First-principles data

H atom adsorbed on the surface of a freestanding 1T-ZrSe2 monolayer; HSE (remark: a carrier spreads over the cell; such sites, shapes and spins missed their lab check); total spin magnetisation (q = 0): 1 Bohr magnetons; distance from H to the nearest Se atom, charge state q = 0: 1.46 Å; H height above the top atomic layer in charge state 0: 1.34 Å; Bader charge of the H atom in charge state 0: -0.01 e
Si dangling bond (backed by two Si and one O) with added F near the interface of La-doped HfO2/SiO2 on Si(001), 0.5 Å deep in Si, interface 1, top SiO2/Si(001) interface; HSE (remark: one site in one model); net spin magnetic moment in charge state 0: 0.00 Bohr magnetons; nearest-neighbor distance of the F atom, to Si, charge state 0: 1.596 Å; IAO charge on the fluorine atom (q = 0): -0.54 e
a-SiO2/a-InGaZnO4 interface with a nearby oxygen vacancy, site in the amorphous InGaZnO4 film, 4.3 Å off interface 2, CN = 4 (Zn); HSE (remark: one site in one model); net spin magnetic moment in charge state +1: 1 Bohr magnetons; d(Zn–Zn), shortest across the vacancy in the +1 charge state: 2.93 Å; maximum on-site spin moment from Hirshfeld partitioning, on Zn, charge state +1: 0.20 Bohr magnetons
O vacancy with added 2 H near the interface of HfO2 on Si(001), 0.3 Å into the amorphous HfO2 from interface 1, the upper (001) face of Si against HfO2; HSE (remark: one site in one model); net spin magnetic moment in charge state +1: 1 Bohr magnetons; maximum on-site spin moment from Hirshfeld partitioning, on Si, charge state +1: 0.44 Bohr magnetons
extra K atom in hydrogenated amorphous silicon carbide (SiC:H) with 42% H, q = +1 e, averaged over the simulation cells; r²SCAN (remark: the glass is a bond-switching model); N↑ − N↓ at the saddle point of migration: 0 Bohr magnetons; NN distance of K (migration transition state, TS): 2.11 Å; distortion energy of the amorphous matrix at the saddle point for migration: 0.82 eV
F_Se in free-standing monolayer 1T-PtSe2; HSE (remark: such sites, shapes and spins missed their lab check); total spin magnetisation (q = +1): 0.0 Bohr magnetons; distance from F to the nearest Pt atom, charge state q = +1: 2.30 Å; Bader charge of the F atom in charge state +1: -0.68 e; total spin magnetisation (q = 0): 1 Bohr magnetons; distance from F to the nearest Pt atom, charge state q = 0: 2.19 Å; Bader charge of the F atom in charge state 0: -0.68 e
a-Al2O3/a-In3GaZn2O8 interface with a nearby oxygen vacancy, d = 5.4 Å from interface 1 into a-In3GaZn2O8, first shell 3 In / 1 Zn; HSE (remark: one site in one model; a charge may be bound only by the small cell); net spin magnetic moment in charge state +1: 1 Bohr magnetons; minimum cross-vacancy In-Zn distance, q = +1: 3.22 Å; maximum on-site spin moment from Hirshfeld partitioning, on In, charge state +1: 0.10 Bohr magnetons
H_i point defect near the interface of a-Hf0.5Zr0.5O2 on a-SiO2, 4.5 Å from interface 1 in a-Hf0.5Zr0.5O2, bonded to 1 O for q = +2 and to 1 Hf + 1 Zr for q = -2; HSE (remark: one site in one model); net spin magnetic moment in charge state +1: 0.00 Bohr magnetons; nearest-neighbor distance of the H atom, to O, charge state +1: 0.969 Å; IAO charge on the hydrogen atom (q = +1): 0.40 e
O vacancy near the interface, SiO2 on Si3N4, site in the amorphous Si3N4 film, 0.4 Å off interface 2, CN = 2 (Si); HSE (remark: one site in one model); net spin magnetic moment in charge state +1: 1 Bohr magnetons; d(Si–Si), shortest across the vacancy in the +1 charge state: 3.43 Å; maximum on-site spin moment from Hirshfeld partitioning, on Si, charge state +1: 0.35 Bohr magnetons
one P atom on free-standing monolayer h-BN with a divacancy, position: landing site; HSE06-D3(BJ) on r2SCAN+rVV10 geometries (remark: bonds of the sheet break open); total spin magnetic moment: 1 Bohr magnetons; calculated HOMO–LUMO gap at the Γ point in a periodic sheet of 70 atoms: 1.93 eV
interstitial Cu atom in a-SiOₓ (x = 1.5), q = 0 e, averaged over the simulation cells; r²SCAN (remark: the glass is a bond-switching model); N↑ − N↓ at the saddle point of migration: 1 Bohr magnetons; NN distance of Cu (migration transition state, TS): 2.04 Å; distortion energy of the amorphous matrix at the saddle point for migration: 0.76 eV
oxygen vacancy with incorporated fluorine near the interface between amorphous Al2O3 and the amorphous InGaZnO4 beneath it, 2.0 Å deep in a-Al2O3, measured from interface 1; HSE (remark: one site in one model); net spin magnetic moment in charge state +1: 0.00 Bohr magnetons; nearest-neighbor distance of the F atom, to Al, charge state +1: 1.733 Å; IAO charge on the fluorine atom (q = +1): -0.52 e
vacant N site near the junction of Si4O5N2 with the (001) surface of Si, site in the amorphous Si4O5N2 film, 3.7 Å off interface 2, CN = 3 (Si); HSE (remark: one site in one model); net spin magnetic moment in charge state -1: 0.00 Bohr magnetons; d(Si–Si), shortest across the vacancy in the -1 charge state: 2.38 Å
Re on Mo's site beside a vacancy of Te in free-standing monolayer 2H-MoTe2; HSE (remark: the spin is unsure; such sites, shapes and spins missed their lab check); total spin magnetisation (q = -1): 2 Bohr magnetons
interstitial H near the interface of nitrided SiO2 on the polar faces of 4H-SiC, 2.1 Å into the 4H-SiC from interface 2, the C face, (000-1), of 4H-SiC against nitrided SiO2, bonded to 1 C at charge +1, bonded to 1 C at charge -1; HSE (remark: one site in one model); net spin magnetic moment in charge state -1: 0.00 Bohr magnetons; nearest-neighbor distance of the H atom, to C, charge state -1: 1.111 Å; IAO charge on the hydrogen atom (q = -1): 0.22 e
Cl-on-Se substitutional defect in suspended monolayer 2H-WSe2 subjected to 4% equibiaxial tension; HSE (remark: such sites, shapes and spins missed their lab check); total spin magnetisation (q = +1): 0.0 Bohr magnetons; distance from Cl to the nearest W atom, charge state q = +1: 2.50 Å; Bader charge of the Cl atom in charge state +1: -0.59 e
Si vacancy near the interface of pseudomorphic Si0.75Ge0.25 on Si(001), 7.5 Å into the Si from interface 1, at a site bonded to 4 Si; HSE (remark: one site in one model); net spin magnetic moment in charge state -1: 1 Bohr magnetons; d(Si–Si), shortest across the vacancy in the -1 charge state: 2.75 Å; maximum on-site spin moment from Hirshfeld partitioning, on Si, charge state -1: 0.25 Bohr magnetons
P adatom on free-standing monolayer h-BN; HSE (remark: such sites, shapes and spins missed their lab check); total spin magnetisation (q = +1): 2 Bohr magnetons; distance from P to the nearest N atom, charge state q = +1: 1.84 Å; Bader charge of the P atom in charge state +1: 0.71 e; total spin magnetisation (q = 0): 3 Bohr magnetons; total spin magnetisation (q = -1): 0.0 Bohr magnetons; distance from P to the nearest N atom, charge state q = -1: 1.92 Å
an O vacancy near the interface of amorphous HfO2 on amorphous In3GaZn2O8, 5.5 Å into the amorphous HfO2 from interface 1, at a site bonded to 4 Hf; HSE (remark: one site in one model); net spin magnetic moment in charge state +2: 0.00 Bohr magnetons; d(Hf–Hf), shortest across the vacancy in the +2 charge state: 3.29 Å
interstitial H near the Al2O3/GaN(0001) interface, amorphous Al2O3 side of interface 1, 0.6 Å in, GaN Ga face (0001), bonds to 1 O when q = +1, to 1 Al when q = -1; HSE (remark: one site in one model; its depth differs with its charge); net spin magnetic moment in charge state +1: 0.00 Bohr magnetons; nearest-neighbor distance of the H atom, to O, charge state +1: 0.968 Å; IAO charge on the hydrogen atom (q = +1): 0.41 e
Sn_In + H near the interface of amorphous HfO2 on amorphous In2O3, 3.0 Å deep in a-In2O3, measured from interface 1; HSE (remark: one site in one model); net spin magnetic moment in charge state +4: 0.00 Bohr magnetons
Cl/V_C-graphene (one Cl atom, single vacancy, free-standing sheet), at the penetration transition state; HSE06-D3(BJ) on r2SCAN+rVV10 geometries; total spin magnetic moment: 1 Bohr magnetons
free-standing Janus WSSe ML (2H) containing O at one S site; HSE (remark: such sites, shapes and spins missed their lab check); total spin magnetisation (q = 0): 0.0 Bohr magnetons; distance from O to the nearest W atom, charge state q = 0: 2.06 Å; Bader charge of the O atom in charge state 0: -1.15 e
Si dangling bond (backed by two Ge and one Si) with added OH near the interface of HfO2/SiO2 on Si0.75Ge0.25(001) strained to Si, 0.6 Å into the Si0.75Ge0.25 from interface 4, lower (001) face of Si0.75Ge0.25 against SiO2; HSE (remark: one site in one model); net spin magnetic moment in charge state 0: 0.00 Bohr magnetons